Calculated properties

amorphous SiO2 with 4.1 OH per nm², etch step (*O)2SiF(OH) + HF(g) + HF(g) → (*O)SiF2(OH) + *OH + HF(g) (HF breaking the Si-O back bond, with a second HF as the proton's relay), at a site where one Si atom starts bonded to F at 1.59, O at 1.59, O at 1.61, O at 1.63 Å, 1.45 nm² cell; RPBE//r2SCAN+rVV10 (remark: not checked against measurements; one patch of a glass that a learned potential made; one site of one small amorphous model; the reference surface relaxed to a lower form; the surface is metastable, as it has a lower form); joint adsorption energy of both molecules prior to reaction, with negative values for bound states: -0.37 eV; ΔE_rxn (separated reactants → separated products): 0.09 eV; ΔE (separated reactants → separated products, best site): -0.55 eV; final-state energy before desorption, relative to the separated reactants: -0.26 eV